DFT results

Stillinger-Weber (force field) gives Cd3Zn5S4Se4 (P3m1) a bulk modulus of 71 GPa.
SevenNet-l3i5 (machine-learned potential) predicts that Ni7Si (Fm-3m) has a bulk modulus of 183 GPa.
PET-MAD-S 1.6 (machine-learned potential) gives Ag4Au4Pt (I4/mmm, No. 139) a bulk modulus of 118 GPa.
PET-OMat-S (machine-learned potential) gives As4Ca3Hg2 (C2/m, No. 12) (fixed Ca3Zn2As4 cell) a bulk modulus of 61 GPa.
PET-OMat-S (machine-learned potential) gives Mg2CoAl (P63/mmc) a bulk modulus of 71 GPa.
r2SCAN predicts that HgGa2O2Se2 (P1) has a bulk modulus of 52 GPa.
MEAM (force field) predicts that Pt5Ni7 (P2) has a bulk modulus of 224 GPa.
MACE-MPA-0 (machine-learned potential) gives ordered In0.25Ga0.75P0.5Sb0.5 (Cmm2, No. 35) (fixed InAl3P2Sb2 cell) a bulk modulus of 61 GPa.